First-principles data

crystal & space group & functional & average Bader charge of Hf [e] \\
\hline
Hf & P63/mmc & r2SCAN & 0.01 \\